First-principles data

corundum (alumina), complex of a Ge-for-Al substitution and an O self-interstitial (Ge(Al)–Oᵢ), charge 0, spin 1/2, about C1 symmetry, nucleus: Al with 7 O at 1.85 to 2.15 Å, 1.87 Å from the atom with the most spin; r2SCAN on HSE06 geometries (remark: this charge is never the stable one; the isotropic part lacks core polarization); isotropic ²⁷Al hyperfine coupling a: -25.2 MHz; axial ²⁷Al hyperfine coupling b (A∥ = a + 2b): 0.86 MHz
wurtzite aluminum nitride (space group #186), complex of a Be-for-Al substitution and a N vacancy (BeAl–VN), charge +1, spin 1/2, about Cs symmetry, nucleus: Al with 3 N at 1.84 to 1.85 Å, with the most spin, mean of 2 alike; hybrid DFT (HSE06) (remark: the isotropic part lacks core polarization); isotropic ²⁷Al hyperfine coupling a: 91.7 MHz; axial ²⁷Al hyperfine coupling b (A∥ = a + 2b): 15.6 MHz